{"formula": "Rh₃Cu₃S₈", "sg": "#166", "case": "neutral Rh-on-Cu antisite (RhCu) (4-fold site), 28-site supercell", "xc": "DFT-r2SCAN", "D(E) averaged from about 0.4 eV below to about 0.4 eV above E_F [states/eV per atom]": 0.555}
{"formula": "ScFe₂SiC", "sg": "#63", "xc": "BLYP", "D(E) averaged from about 0.4 eV below to about 0.4 eV above E_F [states/eV per atom]": 0.841}
{"formula": "MgVF6", "sg": "R-3", "case": "S substituting for F, 1 in 24", "xc": "DFT-PBEsol", "remark": "doubtful: the cells may differ in a second way, such as a distortion that only some of them made, so their differences needn't come from the stated change", "D(E) averaged from about 0.4 eV below to about 0.4 eV above E_F [states/eV per atom]": 0.422}
{"formula": "Ba3Pd2Zn4", "sg": "C2/m", "case": "Mg substituting for Zn (next to 1 Pd and 2 Zn), 1 in 12", "xc": "DFT-PBEsol", "D(E) averaged from about 0.4 eV below to about 0.4 eV above E_F [states/eV per atom]": 0.615}
{"formula": "LaNiSb₂", "sg": "#129", "xc": "DFT-HSE06", "D(E) averaged from about 0.4 eV below to about 0.4 eV above E_F [states/eV per atom]": 0.419}
{"formula": "MgCuSnS4", "sg": "Imma", "case": "Bi substituting for Mg, 1 in 4", "xc": "DFT-r2SCAN", "D(E) averaged from about 0.4 eV below to about 0.4 eV above E_F [states/eV per atom]": 0.511}
{"formula": "K3Pb2Cl8", "sg": "P-1", "xc": "MS1", "D(E) averaged from about 0.4 eV below to about 0.4 eV above E_F [states/eV per atom]": 0.283}
{"formula": "BaFeSi₃", "sg": "#107", "xc": "DFT-r2SCAN", "D(E) averaged from about 0.4 eV below to about 0.4 eV above E_F [states/eV per atom]": 0.788}